{"formula": "amorphous SiO2 with 1.4 free OH per nm²", "case": "etch step (*O)2SiF2 + HCl(g) → (*O)SiClF2 + *OH (HCl breaking the Si-O back bond; once the site has reacted with 1 HF), at the Si that starts bonded to F at 1.58, F at 1.58, O at 1.59 and O at 1.61 Å, whose 1.59 Å bond breaks, 1.45 nm² cell", "xc": "rev-vdW-DF2//r2SCAN+rVV10", "remark": "not checked against measurements; one patch of a glass that a learned potential made; one site of one small amorphous model; the surface is metastable, as it has a lower form", "E_ads = E(surface + reactant) − E(surface) − E(reactant) [eV]": -0.36, "energy change on forming the product from the separated reactants [eV]": 0.21, "energy of reaction from isolated reactants to product at the most favorable site sampled [eV]": -0.40}